Crystal  Space group  Functional  Unit cell dimension a [angstrom]  Lattice parameter c [angstrom]  Density [g/cm3]  Mean NN distance [angstrom]
AlB4Sb3As2  R3m  r2SCAN meta-GGA  3.674  46.70  5.341  2.228